{"compound": "BaZrO3 perovskite containing 1 zirconium vacancy and 2 oxygen vacancies per 8 formula units", "system": "lowest arrangement found, stress-free, space group Pm, pseudocubic axes a ≤ b ≤ c", "method": "r2SCAN+rVV10", "remark": "not checked against measurements; includes local shifts around the defects", "mean Zr polar displacement along the a axis [Å]": 0.043, "average polar shift of Zr in the b direction [Å]": 0.054, "mean Zr polar displacement ⟨u_c⟩ [Å]": 0.000}
{"compound": "8-formula-unit perovskite SrZrO3 cell containing 1 Ca in place of Zr and 1 vacant O site", "system": "lowest arrangement found, stress-free, space group P1, pseudocubic axes a ≤ b ≤ c", "method": "r2SCAN+rVV10", "remark": "not checked against measurements; includes local shifts around the defects", "mean Zr polar displacement along the a axis [Å]": 0.035, "average polar shift of Zr in the b direction [Å]": 0.008, "mean Zr polar displacement ⟨u_c⟩ [Å]": 0.007}
{"compound": "perovskite SrZrO3 supercell of 8 formula units with 1 O replaced by N and another 1 by F", "system": "lowest arrangement found, stress-free, space group P1, pseudocubic axes a ≤ b ≤ c", "method": "r2SCAN+rVV10", "remark": "not checked against measurements; includes local shifts around the defects", "mean Zr polar displacement along the a axis [Å]": 0.010, "average polar shift of Zr in the b direction [Å]": 0.008, "mean Zr polar displacement ⟨u_c⟩ [Å]": 0.001}
{"compound": "SrZrO3 in the perovskite structure with 1 vacant Sr site and 1 vacant O site for every 8 formula units", "system": "lowest arrangement found, stress-free, space group Pm, pseudocubic axes a ≤ b ≤ c", "method": "r2SCAN+rVV10", "remark": "not checked against measurements; includes local shifts around the defects", "mean Zr polar displacement along the a axis [Å]": 0.019, "average polar shift of Zr in the b direction [Å]": 0.038, "mean Zr polar displacement ⟨u_c⟩ [Å]": 0.000, "P_ion (formal charges) [μC/cm²]": 6.5}